First-principles data

AgYLaCa(110) surface (P4mm), slab thickness = 5.1 Å / HSE / work function 2.72 eV